Simulation summary

[HSEsol] YFeCo3B (space group P6/mmm, #191): average DOS within approximately ±0.4 eV of the Fermi level = 0.338 states/eV per atom, spin polarisation in the vicinity of the Fermi level = -21.77 %, maximum site-projected spin moment = 3.047 μ_B [experiment: ordered moment 1.9 μB (for Fe, 300 K, 2c site, neutron diffraction)]